First-principles data

At the r2SCAN with semicore states level, the 24 In atoms in amorphous InGaZnO4 (cooled at 3 K/ps) (defect-free, quenched sample 8) (remark: such values missed their lab check, which had only other elements; a learned potential made the glass) shows a site-averaged absolute value of C_Q for ¹¹⁵In (all In sites) of 247 MHz, a mean absolute ¹¹⁵In quadrupolar coupling constant C_Q over the 9 sites coordinated by 5 O atoms of 251 MHz and a mean absolute ¹¹⁵In quadrupolar coupling constant C_Q over the 15 sites coordinated by 6 O atoms of 244 MHz.